Calculated properties

| Compound | Symmetry | Case | Method | Remark | Result |
|---|---|---|---|---|---|
| CH$_{3}$ on Al/Rh-terminated RhAl(110) with 3.0 preadsorbed PF$_{3}$ per nm² | - | slab area 1.01 × 10⁻¹⁴ cm² per cell | r²SCAN+rVV10//rev-vdW-DF2 | the same calculation in rev-vdW-DF2 missed its lab check on clean surfaces | E$_{ads}$ (negative if bound) -1.87 eV; ΔΔE_ads vs. clean surface (positive = weaker binding) 0.03 eV |
| amorphous indium-zinc oxide (2:1 In:Zn) | - | random O atom, without defects | r²SCAN with a full core hole | such values missed their lab check; a learned potential made the glass | O K-edge absorption centroid (528–548 eV, 1 eV broadening, calibrated to the measured ZnO peak, maximum over 64 sites) 538.97 eV; dispersion (1 s.d.) of oxygen K-edge X-ray absorption centroids across 64 sites 0.22 eV; spectral centroid E$_{c}$ of the O K-edge absorption over 528–548 eV at 1 eV broadening, calibrated using the measured ZnO peak and averaged over the 4 sites with 2 In + 1 Zn coordination 538.47 eV; spectral centroid E$_{c}$ of the O K-edge absorption over 528–548 eV at 1 eV broadening, calibrated using the measured ZnO peak and averaged over the 9 sites with 2 In + 2 Zn coordination 538.43 eV; center of gravity of the O K-edge absorption from 528 to 548 eV (mean of the 10 sites coordinated to 3 In, 1 eV broadening, energy scale calibrated to the measured ZnO peak) 538.24 eV; spectral centroid E$_{c}$ of the O K-edge absorption over 528–548 eV at 1 eV broadening, calibrated using the measured ZnO peak and averaged over the 26 sites with 3 In + 1 Zn coordination 538.24 eV |
| 4H-SiC | - | Si-site vanadium neighboring C-site P, 4H polytype, charge +1, spin 1/2, on the quasi-cubic site of C and the quasi-cubic site of Si, about Cs symmetry, nucleus: P with 3 Si at 2.17 Å and 1 V at 2.31 Å, part of the defect, 2.31 Å from the atom with the most spin | r²SCAN on HSE06 geometries | - | N↑ − N↓ in the atom's Voronoi cell 0.002 electrons |
| Zn$_{2}$SnO$_{4}$ (P$_{4122}$) with 6.25% of the Zn sites occupied by Ge (1.5×10²¹ cm⁻³) | - | periodically repeated neutral dopants, site with 4 O neighbors and point symmetry 2, r2SCAN lattice constants of the pristine host, no SOC | LAK on r²SCAN geometries | not checked against measurements; another form is close in energy, and other methods may prefer it | theoretical E$_{LUMO}$ − E$_{HOMO}$ of the doped cell over the sampled k-points 1.175 eV |
| non-crystalline In–Ga–Zn oxide with [In]:[Ga]:[Zn] = 1:3:6 | - | O atom (bonded to 1 Ga and 2 Zn; 2.95 Å from the defect) at an O vacancy (charge +2; the missing O was bonded to 1 Ga and 2 Zn; nearest metals Zn at 1.8 Å, Ga at 2.4 Å, Zn at 2.5 Å, Zn at 2.7 Å and Ga at 2.8 Å) | r²SCAN | such values missed their lab check; a learned potential made the glass; includes a lasting rearrangement of the glass | oxygen-17 quadrupolar coupling C_Q -5.48 MHz; EFG asymmetry parameter η 0.77 |
| zinc-blende GaAs | F-43m | C on As's site next to Te on As's site, charge 0, Cs symmetry, local vibrational mode: the 2nd highest of 3 | HSE06 at r²SCAN's lattice | - | harmonic vibrational frequency (64-site supercell, single k-point) 584 cm^-1 |
| bare (001)-oriented monoclinic HfO$_{2}$ surface | - | ordered monolayer of the carboxylic acid C12H22O2 (R-COOH → RCOO* + H*, R = undec-10-enyl, H* on a surface anion) | BEEF-vdW on rev-vdW-DF2 geometries | this kind of calculation missed its lab check; at one density or more, includes a rearrangement of the surface | grafting density that minimizes the energy per molecule (candidates 2.53 and 3.79) 2.53 molecules/nm² |
| hydrogenated amorphous silicon (a-Si:H) containing 10% hydrogen (H$_{12}$Si$_{108}$ supercell) | - | reaction Si-H + NH3 → Si-NH2 + H2 of one molecule with one Si-H bond, attack on Si at one representative 1.5 Å bond, its nearest-neighbour distances being 1.50 Å to H and 2.33, 2.35 and 2.48 Å to Si, with the outgoing H attached to 1 Si | PBE0-D3(BJ) on r²SCAN+rVV10 geometries | the same calculation in r2SCAN+rVV10 missed its lab check on reaction energies; a learned potential made the glass; some cells of the glass have a lower form | E$_{products}$ − E$_{reactants}$ (free molecule and empty glass as reactants, byproduct removed to the gas phase) -0.05 eV |
| layered hexagonal (held flat) GaN with Li on 4.17% of the cation sites and Hf on 8.33% of the cation sites | - | stress-free, one quasi-random Ga42Hf4Li2N48 cell | DFT-LDA | not checked against measurements | total energy difference with respect to the wurtzite phase 359.1 meV per formula unit |
| Ru(0001), with a quarter layer of O in hcp hollows (2×2) | - | band of the antisymmetric C-H stretch of CH3 bonded to Pt (6 modes per cell) at the reacting site after the step Pt(MeCp)Me3 → C9H15Pt* + H* (Pt(MeCp)Me3 dissociates at a C-H bond of the ring's methyl), 1.0 nm² cell | rev-vdW-DF2 | such values missed their lab check in r2SCAN+rVV10; the product may have lower forms | ω$_{harm}$ (intensity-weighted mean) 3025 cm^-1 |
| hydroxylated hexagonal La$_{2}$O$_{3}$(0001) at a coverage of 10.0 OH per nm² | - | band of the bend of OH bonded to Hf and two La (the 3rd highest in wavenumber of 4 such; one mode per cell) at the reacting site after the step O-HfCl3* + H2O → O-HfCl2(OH)* + HCl (earlier: HfCl4 binds at O-H and loses Cl as HCl), computational cell 1.2 nm² in area | rev-vdW-DF2 | not checked against measurements; one of several forms of this termination; the product may have lower forms; less sure, as it couples to atoms that were held | IR intensity per cell from the dynamic dipole normal to the surface 12 km/mol |
| MgZnO$_{2}$ | Pmc2$_{1}$ | Na$_{Zn}$ center, ordered alloy | r²SCAN | - | nearest-neighbor Na-O distance (charge state 0) 2.14 Å; distance of the Na atom from the lattice site, charge 0 0.08 Å |
| NbAl$_{3}$ | I4/mmm | Pd diffusing by the vacancy mechanism, occupying the Al lattice site, associated with a missing Al atom | RPBE on r²SCAN geometries | the same calculation in r2SCAN missed its lab check | E$_{a}$ for diffusion at constant c$_{v}$ 2.03 eV |
| In-doped wurtzite GaN with In on 8.33% of cation sites | - | (0001) film, -2% biaxial strain, Ga$_{44}$In$_{4}$N$_{48}$ SQS cell, homogeneous polarization switching via the h-BN-like structure | HSE06 on r²SCAN+rVV10 geometries | - | theoretical energy gap (at the transition state) 2.97 eV |
| GaN | - | Ca$_{Ga}$–Al$_{Ga}$ center, charge +1, spin 1, about C1 symmetry, nucleus: N with 3 Ga at 1.96 to 1.98 Å and 1 Ca at 2.26 Å, 3.84 Å from the atom with the most spin | PBEsol on HSE06 geometries | - | isotropic hyperfine parameter A$_{iso}$ of ¹⁴N 5.55 MHz; axial part b of the ¹⁴N hyperfine interaction (A∥ = a$_{iso}$ + 2b) 8.48 MHz; quadrupolar coupling constant C$_{Q}$ for nitrogen-14 0.42 MHz; N↑ − N↓ in the atom's Voronoi cell 0.373 electrons |
| MoN | Pnma | Zr$_{Mo}$ center, rich limits from the elemental reference phases or the onset of spontaneous vacancy formation, neglecting secondary compound phases | r²SCAN | not checked against measurements; the perfect host can distort, which makes this less sure | solution energy of Zr under Mo-rich conditions, relative to bulk Zr -1.86 eV; solution energy of Zr under N-rich conditions, relative to bulk Zr -2.89 eV |
| Cu(acac)2/O$_{2}$ thermal ALD process for Cu on Cu(111) | - | doses: 10 Pa for 2 s then 100 Pa for 10 s, with 5 s purges, acac: acetylacetonate | a mean-field microkinetic model on r²SCAN+rVV10//rev-vdW-DF2 (worse than guessing on published processes) | this model missed its lab check; the growth of metal is probably false, as such processes give oxides; the precursor already loosens a ligand as it lands; the model has no sink for the precursor's carbon, so any that stays limits growth; saturation is unsure, as dense layers rebuild the surface | lower limit of the ALD temperature window (scanned from 50 to 400 °C) 150 °C |
| β-Si$_{3}$N$_{4}$ (0001) with surface densities of 6.0 Cl and 6.0 NH per square nanometre | - | recoil ejection of N from the surface, N sitting 1.73 Å below the top atom, 3-fold coordinated to substrate Si, kicked straight out along the normal, lateral cell area 1.50 nm², 0 K | r²SCAN+rVV10 on r²SCAN geometries | not checked against measurements | rigid dissociation energy for loss of neutral N (no atoms relaxed) 11.05 eV |
| corundum (Al$_{2}$O$_{3}$) | - | Os$_{Al}$ center, charge -2, spin 1/2, about C1 symmetry, nucleus: O with 4 Al at 1.79 to 2.08 Å, 4.34 Å from the atom with the most spin | PBEsol on HSE06 geometries | this charge is never the stable one | ¹⁷O A$_{iso}$ -17.0 MHz; ¹⁷O anisotropic HFCC A$_{aniso}$ (A∥ = A$_{iso}$ + 2A_aniso) -0.55 MHz; ¹⁷O quadrupole coupling constant -2.10 MHz; N↑ − N↓ in the atom's Voronoi cell 0.006 electrons |
| InGaZnO$_{4}$ | P2/m | F$_{i}$–Al$_{Ga}$ center, ordered-cation model, N↑ − N↓ equivalent to 2 μB at q = +1 and 1 μB at q = 0 | r²SCAN | the same atoms are lower as another defect; one charge would lose its carrier to a band; this method missed its lab check | (+/0) donor level above the valence band -0.22 eV; (+/0) donor level below the conduction band 2.01 eV |
| luzonite Ga$_{3}$AlAs$_{4}$ | - | Ni$_{Ga}$ center, ordered alloy | DD-RSH-CAM | - | nearest-neighbor Ni-As distance (charge state 0) 2.46 Å; distance of the Ni atom from the lattice site, charge 0 0.08 Å; nearest-neighbor Ni-As distance (charge state -1) 2.44 Å; distance of the Ni atom from the lattice site, charge -1 0.12 Å |
| monoclinic ZrO$_{2}$ | - | N$_{O}$–Ga$_{Zr}$ center, charge +3, spin 1/2, on the O site with 3 Zr at a mean 2.09 Å, about C1 symmetry, nucleus: Zr with 7 O at 2.03 to 2.43 Å, 3.44 Å from the atom with the most spin | DD-PBE0 on HSE06 geometries | - | ⁹¹Zr quadrupole coupling constant C$_{Q}$ -44.2 MHz; N↑ − N↓ in the atom's Voronoi cell 0.005 electrons |
| O$_{3}$ adsorbed on a bare InAs(110) slab | - | coverage 0.64 per nm², reacted: split into O2 (on As and In) and O (on As and In), 1 O-O bond opened | RPBE-D3//r²SCAN+rVV10 | the same calculation in r2SCAN+rVV10 missed its lab check; other products may be lower | energy of reactive adsorption from the gas phase, negative for exothermic adsorption -3.60 eV |
| isolated scandium adatom on an unsupported 2H-MoSe$_{2}$ monolayer | - | - | rev-vdW-DF2 | such values missed their lab check | (2+/+) double donor level above the valence band -0.06 eV; (2+/+) double donor level below the conduction band 1.55 eV; ε(+2/+1) vs. vacuum -5.59 eV |
| unbroken Ge-O bond near the HfO$_{2}$-on-Ge(001) interface | - | 0.0 Å into the Ge from interface 1, the upper (001) face of Ge against HfO2, total charge 0, reaction: Ge-O + H2 → Ge-H + H-O | r²SCAN | one path at one site in one model; the bonds that change differ from those named; an end point may not be fully relaxed; not checked against measurements | forward activation energy 1.76 eV; reverse activation energy 1.59 eV; reaction energy 0.17 eV |
| O vacancy plus F close to the interface between amorphous SiO$_{2}$ and a MoS$_{2}$ monolayer | - | 1.8 angstroms inside the SiO$_{2}$ (amorphous) from interface 1 | TASK | one site in one model; shallow levels aren't counted; includes a wider rearrangement of the stack | stable charge q (E$_{F}$ at the ML MoS$_{2}$ VBM) 1 e; energetically favored charge state for a Fermi energy at the bottom of the conduction band of single-layer MoS$_{2}$ 0.00 e |
| Pt$_{2}$Si | I4/mmm | free-standing 0.66 nm thick (101) film, 6 atomic planes, Pt termination top and bottom, bulk-truncated d$_{12}$(Pt–Si) = 0.82 Å, 300 K, I ∥ [1$\bar{1}$$\bar{1}$] | PBEsol + non-self-consistent spin-orbit coupling on rescaled r²SCAN geometries | not checked against measurements | ballistic-limit G/W 4.07 G₀/nm; ballistic electrical conductance divided by cross-section area 0.481 ×10¹⁵ S/m²; ballistic conductance per unit area relative to bulk 0.636; conductivity normalised by its bulk value at the same constant τ 0.543 |
| Ni at the Σ9 symmetric tilt boundary with GB plane (221) and tilt axis [1$\bar{1}$0] in bcc Mo | - | area per solute atom of 0.89 nm² | RPBE | only its sign in r2SCAN was checked against measurements | Rice-Wang change in cleavage work per impurity atom (negative when embrittling), impurity at its minimum-energy site on either cleaved surface 0.33 eV |
| Cl-terminated Si$_{0.5}$Ge$_{0.5}$(100)-(2×1) (one Cl per dimer atom) | - | N atom (bonded to 3 H, and to Si of the surface; donating 2 H bonds to Cl) of intact adsorbed NH3, surface coverage 0.82 nm⁻² | r²SCAN ΔSCF on r²SCAN+rVV10 geometries | not checked against measurements; one random arrangement of the alloy | XPS chemical shift of N 1s vs. N bonded to 3 H in NH$_{3}$(g) 0.12 eV; N 1s initial-state shift vs. N bound to 3 H in NH$_{3}$(g) 3.33 eV; final-state effect on the N 1s core-electron binding energy shift from N bonded to 3 H in gaseous NH$_{3}$ -3.21 eV |
| half-cell reaction [GeF(OH)$_{4}$]⁻ + 2 H⁺ + 2 e⁻ ⇌ [GeF(OH)$_{2}$]⁻ + 2 H$_{2}$O (aqueous) | - | - | LC-ωPBE-D3(BJ)/SMD//B3LYP-D4 with no outer waters | the same calculation in ωB97M-V/SMD missed its lab check; the method's mean absolute error on like measurements is 0.44 V | standard reduction potential on the SHE scale -0.21 V |
| Ga$_{2}$O$_{3}$ (amorphous) | - | O atom (of those within 4 Å) whose 1s level changes most at an O vacancy (charge +2) | r²SCAN with half a core hole | such values missed their lab check; a learned potential made the glass; some sites aren't minima in HSE06; some sites include a lasting rearrangement of the glass | O K-edge XAS center-of-mass shift vs. the same atom with no defect (avg. of 39 sites) -0.19 eV; minimum signed shift among 39 sites of the O K-edge NEXAFS centroid from that of the same atom in the defect-free cell -1.09 eV; O K-edge absorption centroid shift relative to the same atom without the defect, maximum over 39 sites 0.66 eV; 1σ(ΔE$_{centroid}$) for O K-edge absorption over 39 sites 0.34 eV; site-matched ΔE$_{c}$ of the O K edge relative to the pristine host, averaged over 34 sites bonded to 3 Ga -0.14 eV; site-matched ΔE$_{c}$ of the O K edge relative to the pristine host, averaged over 3 sites bonded to 4 Ga -0.61 eV |
| surface formed by adsorbing HBr on bare rutile GeO$_{2}$(110) at an areal density of 0.9 nm⁻² | - | periodic surface cell, 1.07 nm² in area | r²SCAN+rVV10 | from a provisional projection; sensitive to the slab's thickness | bond-averaged H-O ICOHP for added H atoms with O coordination number 1 -8.74 eV; mean ICOBI per H–O bond, added H with 1 O neighbors 0.71 |